Calculated properties

| compound | symmetry | case | method | formation energy [eV] |
|---|---|---|---|---|
| HfTaAlC | P-3m1 | neutral Al_Ta defect, relative to the pure elements, supercell of 32 atoms | GGA-PBE | 1.8 |